CdHgPBr (space group Pmm2, orthorhombic), under uniaxial strain of +1% in the [010] direction | PBEsol | volume 29.2 Å³ per atom
BiSbSTe₂ (space group R3m, rhombohedral) | LDA | volume 28.6 Å³ per atom